Calculated properties

With SCAN+rVV10, we obtain for the (1 0 0) face of BiSb3Te6 [Imm2] (film 4.3 angstroms in thickness) (remark: doubtful) a WF of 4.17 eV. With BEEF-vdW, we obtain for B substituting for Cu (site 1 of 2) in Cu3AsSe4 [I-42m] (1 in 12) a density of states within about 0.4 eV of the Fermi energy of 0.436 states/eV per atom. Calculations on Si substituting for B (site 2 of 2) in Ba5B4O10F2 [C2/c] (1 in 8) with r2SCAN+D3(BJ)-ATM yield a total spin moment per cell of 1 μ_B and a largest local magnetic moment (spin contribution) of 0.089 μ_B. With r2SCAN+D3(BJ), we obtain for ordered In0.5Ga0.5Se0.625Te0.375 [Pm] a length of lattice vector a of 6.957 Å, a length of lattice vector b of 4.006 Å and a lattice parameter c of 16.88 Å. Calculations on a neutral missing N atom (V_{N}) in InGa4NAs4 [R3m] (simulation box of 40 atoms) with SCAN+rVV10 (remark: doubtful: the moment doesn't fit the electron count, so bands are partly filled on this k-mesh) yield a total spin moment per cell of 0.777 μ_B and a largest local magnetic moment (spin contribution) of 0.064 μ_B. With HSE12s, we obtain for Pd substituting for Pt (site 2 of 2) in La3IrPt2 [C2/m] (1 in 12) a density of states within about 0.4 eV of the Fermi energy of 0.504 states/eV per atom. With DFT-HSE06, we obtain for ordered Sn0.25Ge0.75O2 [P2/m] a computed largest Eg near the Fermi energy of 3.268 eV and a computed electronic gap between occupied and empty levels of 3.268 eV. With DFT-r2SCAN, we obtain for LiAuP2 [C2/m] a length of lattice vector a of 9.249 Å, a length of lattice vector b of 3.263 Å and a lattice parameter c of 5.657 Å. Calculations on Ba3Ag2Sn2 [C2/m] with DFT-PBEsol yield a density of states within about 0.2 eV of the Fermi energy of 0.609 states/eV per atom, a G_VRH of 13.79 GPa, a polycrystalline Young's modulus (Hill) of 36.22 GPa, a VRH Poisson's ratio of 0.313, a polycrystalline longitudinal sound velocity of 2.895 km/s and a polycrystalline shear wave velocity of 1.510 km/s. Calculations on the (0 1 0) face of CdSbO2Cl [P21/m] (film 8.0 angstroms in thickness) with DFT-PBEsol yield a computed minimum direct band gap of 2.461 eV. Calculations on GaAl2P2As [I-4m2] with GFN1-xTB (tight binding) yield an elastic constant C44 of 44.87 GPa, a VRH Poisson's ratio of 0.283 and an empirical Vickers hardness estimate of 5.239 GPa. With DFT-HSE06, we obtain for a neutral Au-on-Sc antisite (Au_{Sc}) in ScVAu4 [P4/mmm] (supercell size: 24 atoms, reference: pure elements) (remark: doubtful: it includes the strain energy of another functional's geometry) a defect formation energy of 2.99 eV.